compound & system & functional & remark & result \\
\hline
model SiOCH (amorphous SiO$_{2}$, methylated, Si-CH$_{3}$: 2.8/nm², OH: 1.4/nm²) after the step MoOCl$_{4}$ + O-H* → O-MoOCl$_{3}$* + HCl & reaction MoOCl3* + H2 → MoHOCl2* + HCl, 1.45 nm² surface unit cell, gas-phase pressure of 10 Pa & transition-state theory on r²SCAN+rVV10 & not checked against measurements; one patch of a glass that a learned potential made; the reference surface relaxed to a lower form; the slab may have a lower form & activation energy of the reaction from the adsorbed state, from the local Arrhenius slope at 250 °C 1.16 eV; lg(A/s⁻¹) for the forward reaction of the adsorbed reactant, T = 250 °C 9.9; log10 of the first-order rate constant for reaction of the adsorbed species, in s⁻¹, at 250 °C -1.3; base-10 logarithm of the reverse rate coefficient in s⁻¹ at 250 °C 6.9; E$_{a}$,des of the gaseous product at 250 °C (Arrhenius) 0.15 eV; log10 of the product desorption prefactor in s⁻¹ (250 °C) 14.2 \\
bare Cu(111) & reaction Hf(NMe2)4 → C8H23HfN4* + H* (by C-H scission; Hf(NMe2)4 = tetrakis(dimethylamido)hafnium) at a full inhibitor layer of (dimethylamino)dimethyl(octyl)silane (bound by SiMe2(nOct)(NMe2) → SiC12H28N* + ½ H2; 1.3 per nm²), 1.48 nm² cell, gas at 10 Pa & transition-state theory on optB88-vdW//r²SCAN+rVV10 & not checked against measurements; an unconfirmed saddle; the inhibitors move aside, over an unknown barrier; with estimated vibrations & activation energy of the reaction from the adsorbed state, from the local Arrhenius slope at 250 °C 1.27 eV; log10 of the first-order rate constant for reaction of the adsorbed species, in s⁻¹, at 250 °C -2.3; log10 of the reaction probability per impingement at T = 250 °C -15.0 \\
Si(100)-(2×1), with one H on each dimer atom & reaction Si-H* + HfCp(NMe2)3 → Si-Hf(C5H5)(NMe2)2* + HNMe2 (HfCp(NMe2)3 = (cyclopentadienyl)tris(dimethylamido)hafnium), 1.18 nm² cell, gas at 10 Pa & transition-state theory on HSE06-D3(BJ)//r²SCAN+rVV10 & r2SCAN+rVV10 missed its lab check on sticking probabilities & activation energy of the reaction from the adsorbed state, from the local Arrhenius slope at 250 °C 0.54 eV; log10 of the first-order rate constant for reaction of the adsorbed species, in s⁻¹, at 250 °C 7.6; base-10 logarithm of the reverse rate coefficient in s⁻¹ at 250 °C 11.1; log10 of the reaction probability per impingement at T = 250 °C -4.6 \\
(0001) surface of β-Si$_{3}$N$_{4}$ with 6.0 OH and 6.0 NH groups per square nanometre & reaction O-H* + HfI4 → O-HfI3* + HI, 1.50 nm² surface unit cell, gas-phase pressure of 10 Pa & transition-state theory on rev-vdW-DF2//r²SCAN+rVV10 & this method missed its lab check on sticking probabilities; a lower path may exist; includes a surface proton's move; the slab has a lower form & activation energy of the reaction from the adsorbed state, from the local Arrhenius slope at 250 °C 1.35 eV; log10 of the first-order rate constant for reaction of the adsorbed species, in s⁻¹, at 250 °C 0.3 \\
m-ZrO$_{2}$($\bar{1}$11) hydroxylated with 4.5 bridging OH nm⁻² & reaction O-H* + Hf(NO3)4 → O-Hf(NO3)3* + HNO3, 1.33 nm² surface unit cell, gas-phase pressure of 10 Pa & transition-state theory on rev-vdW-DF2//r²SCAN+rVV10 & this method missed its lab check on sticking probabilities; a higher saddle may lie on the way; a lower path may exist; includes a rearrangement of the surface; the adsorbed molecule has a nearly broken bond; the saddle may be that of another motion & activation energy of the reaction from the adsorbed state, from the local Arrhenius slope at 250 °C 1.59 eV; log10 of the first-order rate constant for reaction of the adsorbed species, in s⁻¹, at 250 °C -2.1 \\
clean Mo(110) & reaction SiH2(NEt2)2 → C8H21N2Si* + H* (by C-H scission; SiH2(NEt2)2 = bis(diethylamino)silane) at a full inhibitor layer of butanethiol (bound by BuSH → C4H9S* + ½ H2; 5.9 per nm²), less one molecule per cell,, 1.54 nm² surface unit cell, gas-phase pressure of 10 Pa & transition-state theory on rev-vdW-DF2//r²SCAN+rVV10 & not checked against measurements; an unconfirmed saddle; with estimated vibrations & activation energy of the reaction from the adsorbed state, from the local Arrhenius slope at 250 °C 1.58 eV; log10 of the first-order rate constant for reaction of the adsorbed species, in s⁻¹, at 250 °C -3.6; base-10 logarithm of the reverse rate coefficient in s⁻¹ at 250 °C 4.1; log10 of the reaction probability per impingement at T = 250 °C -18.7 \\
amorphous HfO2 with 6.7 OH per nm² & reaction [C2H3O2]* + Hf(MeCp)2Me(OMe) → Me* + [C2H3O2]Hf(MeCp)2(OMe)* (Hf(MeCp)2Me(OMe) = methoxo(methyl)bis(methylcyclopentadienyl)hafnium) at a full inhibitor layer of acetic acid (bound by AcOH + OH* → C2H3O2* + H2O; 6.7 per nm²), 1.19 nm² cell, gas at 10 Pa & transition-state theory on r²SCAN+rVV10 & not checked against measurements; one patch of a glass that a learned potential made; other bonds change too; with estimated vibrations & activation energy of the reaction from the adsorbed state, from the local Arrhenius slope at 250 °C 1.93 eV; lg(A/s⁻¹) for the forward reaction of the adsorbed reactant, T = 250 °C 10.8; log10 of the first-order rate constant for reaction of the adsorbed species, in s⁻¹, at 250 °C -7.7; base-10 logarithm of the reverse rate coefficient in s⁻¹ at 250 °C 11.1; log10 of the gross forward rate per site in s⁻¹ at 250 °C, not corrected for the reverse reaction -15.1 \\
amorphous Al2O3 with 7.2 OH per nm² & reaction O-H* + Hf(NMe2)4 → O-Hf(NMe2)3* + HNMe2 (Hf(NMe2)4 = tetrakis(dimethylamido)hafnium) at a full inhibitor layer of bis(dimethylamino)dimethylsilane (bound by SiMe2(NMe2)2 + H* → SiC4H12N* + C2H7N; 1.8 per nm²), 1.11 nm² cell, gas at 10 Pa & transition-state theory on HSE06-D3(BJ)//r²SCAN+rVV10 & not checked against measurements; one patch of a glass that a learned potential made; the slab has a lower form; the top may be a constrained point on the way into the layer; with estimated vibrations & activation energy of the reaction from the adsorbed state, from the local Arrhenius slope at 250 °C 0.37 eV; log10 of the first-order rate constant for reaction of the adsorbed species, in s⁻¹, at 250 °C 4.6; base-10 logarithm of the reverse rate coefficient in s⁻¹ at 250 °C 5.5; log10 of the reaction probability per impingement at T = 250 °C -9.0 \\
clean TiN (100) facet & reaction MoOF4 → MoOF3* + F* at a full inhibitor layer of aniline (bound by aniline → C6H6N* + ½ H2; 4.5 per nm²), less one molecule per cell,, 1.78 nm² surface unit cell, gas-phase pressure of 10 Pa & transition-state theory on r²SCAN+rVV10 & not checked against measurements; from a constrained structure, not a true saddle; with estimated vibrations & activation energy of the reaction from the adsorbed state, from the local Arrhenius slope at 400 °C 0.24 eV; lg(A/s⁻¹) for the forward reaction of the adsorbed reactant, T = 400 °C 13.2; log10 of the first-order rate constant for reaction of the adsorbed species, in s⁻¹, at 400 °C 11.4; base-10 logarithm of the reverse rate coefficient in s⁻¹ at 400 °C 4.4; log10 of the reaction probability per impingement at T = 400 °C 0.0 \\
Cu$_{2}$O(100) with a bridging OH density of 5.6 nm⁻², as a model of the native oxide on Cu & reaction RuCp2 → C10H9Ru* + H* (by C-H scission, and then H2O leaves to the gas, taking the surface's OH with it; RuCp2 = bis(cyclopentadienyl)ruthenium), 1.43 nm² surface unit cell, gas-phase pressure of 10 Pa & transition-state theory on optB88-vdW//r²SCAN+rVV10 & r2SCAN+rVV10 missed its lab check on sticking probabilities; a lower path may exist & activation energy of the reaction from the adsorbed state, from the local Arrhenius slope at 250 °C 1.43 eV; log10 of the first-order rate constant for reaction of the adsorbed species, in s⁻¹, at 250 °C -1.0; base-10 logarithm of the reverse rate coefficient in s⁻¹ at 250 °C 10.5; log10 of the reaction probability per impingement at T = 250 °C -10.1 \\
clean Ru(0001) & reaction Ru(tmm)(CO)3 → Ru(tmm)(CO)2* + CO* (Ru(tmm)(CO)3 = tricarbonyl(trimethylenemethane)ruthenium) at a full inhibitor layer of benzenethiol (bound by PhSH → C6H5* + S* + ½ H2; 1.9 per nm²), 1.57 nm² surface unit cell, gas-phase pressure of 10 Pa & transition-state theory on rev-vdW-DF2//r²SCAN+rVV10 & not checked against measurements; from a constrained structure, not a true saddle; the inhibitors move aside, over an unknown barrier; the top may be a constrained point on the way into the layer; with estimated vibrations & activation energy of the reaction from the adsorbed state, from the local Arrhenius slope at 250 °C 1.21 eV; log10 of the first-order rate constant for reaction of the adsorbed species, in s⁻¹, at 250 °C 1.2; base-10 logarithm of the reverse rate coefficient in s⁻¹ at 250 °C -4.0; log10 of the reaction probability per impingement at T = 250 °C -12.4 \\
clean W(110) & reaction Hf(NMe2)4 → C8H23HfN4* + H* (by C-H scission; Hf(NMe2)4 = tetrakis(dimethylamido)hafnium) at a full inhibitor layer of thiophene (bound by thiophene → C4H4S*; 2.7 per nm²), 1.48 nm² surface unit cell, gas-phase pressure of 10 Pa & transition-state theory on r²SCAN+rVV10 & not checked against measurements; with estimated vibrations & activation energy of the reaction from the adsorbed state, from the local Arrhenius slope at 250 °C 0.82 eV; lg(A/s⁻¹) for the forward reaction of the adsorbed reactant, T = 250 °C 8.5; log10 of the first-order rate constant for reaction of the adsorbed species, in s⁻¹, at 250 °C 0.7; base-10 logarithm of the reverse rate coefficient in s⁻¹ at 250 °C 9.2; log10 of the reaction probability per impingement at T = 250 °C -10.0 \\
OH-terminated amorphous TiO$_{2}$ (4.1 OH nm⁻²) & reaction MoCl5 → MoCl4* + Cl* (with one of the surface's O pulled off it and onto the Mo), 1.46 nm² surface unit cell, gas-phase pressure of 10 Pa & transition-state theory on rev-vdW-DF2//r²SCAN+rVV10 & this method missed its lab check on sticking probabilities; a higher saddle may lie on the way; includes a surface proton's move; one patch of a glass that a learned potential made; other bonds change too & activation energy of the reaction from the adsorbed state, from the local Arrhenius slope at 250 °C 0.11 eV; log10 of the first-order rate constant for reaction of the adsorbed species, in s⁻¹, at 250 °C 11.7; log10 of the gross forward rate per site in s⁻¹ at 250 °C, not corrected for the reverse reaction 4.1 \\
amorphous Ta2O5 with 4.7 OH per nm² & reaction O-H* + Ru(EtCp)2 → O-Ru(EtCp)* + EtCpH (Ru(EtCp)2 = bis(ethylcyclopentadienyl)ruthenium) at a full inhibitor layer of (dimethylamino)trimethylsilane (bound by SiMe3(NMe2) + H* → SiC3H9* + C2H7N; 3.9 per nm²), less one molecule per cell,, 1.27 nm² cell, gas at 10 Pa & transition-state theory on rev-vdW-DF2//r²SCAN+rVV10 & not checked against measurements; crowded by its periodic images; one patch of a glass that a learned potential made; the slab has a lower form; with estimated vibrations & activation energy of the reaction from the adsorbed state, from the local Arrhenius slope at 250 °C 2.61 eV; log10 of the first-order rate constant for reaction of the adsorbed species, in s⁻¹, at 250 °C -13.1 \\
bare C54-TiSi2(001) & reaction [C6H6N]* + MoO2Cl2 → Cl* + [C6H6N]MoO2Cl* at a full inhibitor layer of aniline (bound by aniline → C6H6N* + H*; 4.5 per nm²), 1.57 nm² cell, gas at 10 Pa & transition-state theory on r²SCAN+rVV10 & not checked against measurements; from a constrained structure, not a true saddle; the slab has a lower form; the top may be a constrained point on the way into the layer; with estimated vibrations & activation energy of the reaction from the adsorbed state, from the local Arrhenius slope at 400 °C 1.10 eV; lg(A/s⁻¹) for the forward reaction of the adsorbed reactant, T = 400 °C 12.2; log10 of the first-order rate constant for reaction of the adsorbed species, in s⁻¹, at 400 °C 4.0; base-10 logarithm of the reverse rate coefficient in s⁻¹ at 400 °C -5.0; log10 of the reaction probability per impingement at T = 400 °C -10.8 \\
bare Si0.5Ge0.5(100), with buckled dimers (p(2×2)) & reaction B2H6 → B2H5* + H*, 1.22 nm² cell, gas at 10 Pa & transition-state theory on r²SCAN+rVV10 & this method missed its lab check on sticking probabilities; a lower path may exist; one random arrangement of the alloy; other bonds change too & activation energy of the reaction from the adsorbed state, from the local Arrhenius slope at 250 °C 0.10 eV; lg(A/s⁻¹) for the forward reaction of the adsorbed reactant, T = 250 °C 11.6; log10 of the first-order rate constant for reaction of the adsorbed species, in s⁻¹, at 250 °C 10.7; base-10 logarithm of the reverse rate coefficient in s⁻¹ at 250 °C 1.3; log10 of the gross forward rate per site in s⁻¹ at 250 °C, not corrected for the reverse reaction 3.2 \\